DFT results

crystal & symmetry & system & functional & remark & single-Li insertion potential [V] & ΔV$_{rel}$(Li_i) [Å3] \\
\hline
Mg$_{6}$Zn$_{7}$ & R$\bar{3}$m, #166 & Li interstitial & r²SCAN & with one Zn atom pushed out of its site & -0.99 & 29.1 \\